With HSE, we obtain for La(CN2)Cl in P21/m a calculated minimum direct band gap of 5.06 eV and a calculated E_gap with SO coupling of 4.67 eV.
Calculations on CsLiAc2O4 in Cmcm with r²SCAN yield a hole effective mass along the a axis of 1.7 m0, a hole effective mass along the b axis of 4.3 m0 and an effective mass of holes in the c direction of 6.0 m0.
Calculations on NaCu2AmF8 in I422 with r²SCAN yield an unsigned on-site spin magnetic moment (Cu, w/ SOC) of 0.72 μ_B, an unsigned on-site spin magnetic moment (Am, w/ SOC) of 5.20 μ_B and a total ms (with SOC) of 3.85 μB per formula unit.
Calculations on NiPtSnO6 in P42nm with r2SCAN+U yield a n(Ni 3d) per atom summed over filled states of 8.1, an occupied Ni 3d band center relative to the Fermi level of -2.86 eV, a n(Pt 5d) per atom summed over filled states of 7.2, an occupied Pt 5d band center relative to the Fermi level of -4.94 eV, a n(Sn 5s) per atom summed over filled states of 0.6 and an occupied Sn 5s band center relative to the Fermi level of -6.83 eV.
With r2SCAN+rVV10, we obtain for Sc4GeTe4 in C2/m a ratio of bulk to shear moduli (K/G) of 1.43, a longitudinal speed of sound of 4.33 km/s, a shear-wave speed cs of 2.60 km/s, an average speed of sound of 2.88 km/s, a θ_Debye of 287 K and an amorphous limit of the lattice thermal conductivity of 0.60 W/mK.
With r²SCAN, we obtain for NbPd4Au3 in I4/mmm an average QTAIM charge of Nb of 1.58 e, an average QTAIM charge of Pd of -0.18 e and an average QTAIM charge of Au of -0.29 e.
With r²SCAN, we obtain for MgRh2Al in Fm-3m a shortest Mg–Rh distance of 2.62 Å and a shortest Rh–Al distance of 2.62 Å.
With r²SCAN, we obtain for Sm2Pd2Pb in P4/mbm a bulk modulus K of 87 GPa.
With r²SCAN, we obtain for MgCu5Al2 in P4/mmm a shortest Cu–Al distance of 2.52 Å, a shortest Cu–Cu distance of 2.52 Å and a shortest Mg–Cu distance of 2.61 Å.
With r²SCAN, we obtain for BeGeAsP in I212121 an average QTAIM charge of Be of 1.59 e, an average QTAIM charge of Ge of 0.63 e, an average QTAIM charge of As of -1.01 e and an average QTAIM charge of P of -1.20 e.
With r²SCAN, we obtain for CrFe3 in Fm-3m a R(450 nm) of 54 %, a R(550 nm) of 57 %, a R(633 nm) of 61 % and a R(650 nm) of 60 %.
With r2SCAN+U, we obtain for CsV3F9 in P6/mmm a perceptual lightness L* of 22, a CIELAB a* of -1, a color parameter b* of -5 and a C* value in CIELAB color space of 5.